When Ca_Pu⁰ in rhombohedral PuCaO4 (R-3m) (24-atom cell) is calculated with PBEsol+SOC (remark: doubtful), the density of electronic states g(E) within roughly 0.4 eV on either side of the Fermi level is 0.543 states/eV per atom, the cell spin magnetic moment is 2.581 μB, the largest single-site spin moment (m_max) is 1.073 μB and the magnitude of the largest atomic orbital magnetic moment is 0.830 μB. When a (100)-oriented surface of tetragonal Ga5As2Sb3 (I-4m2) (6.3 Å film) is calculated with r²SCAN, the ionisation energy is 4.8 eV. When monoclinic Ga3B15P16O2 (Cm) (middle pair) is calculated with LDA (remark: doubtful: it includes the strain energy of another functional's geometry), the pair interaction energy E_int (negative values indicate attraction) is -4.712 eV. When the (100) surface of Sc2Co2Si (Immm) (5.6 Å film) is calculated with TM (remark: doubtful: it includes the strain energy of another functional's geometry), the γ_surf is 2.2 J/m2. When the (100) surface of layered perovskite Sr2RuO4 (I4/mmm) (5.7 Å film) is calculated with PBEsol, the density of electronic states g(E) within roughly 0.2 eV on either side of the Fermi level is 0.982 states/eV per atom. We ran PBEsol on a (11-20)-oriented surface of rhombohedral Zr3C2 (R-3m) (8.3 Å film) and found that its electron work function is 3.1 eV. When C_N in cubic VRbN2 (Fd-3m) (1 in 16) is calculated with PET-MAD-S 1.6 (machine-learned potential) (remark: doubtful: the cell's symmetry or starting geometry may have kept it from a lower structure), the substitutional energy is 3.6 eV. When monoclinic Bi2Au2NaK3 (Pm) is calculated with PET-OMat-S (machine-learned potential), the G_Hill is 6.90 GPa, the isotropic Young's modulus in the Voigt–Reuss–Hill (VRH) scheme is 18.16 GPa and the Poisson's ratio from the Hill-averaged bulk and shear moduli is 0.317.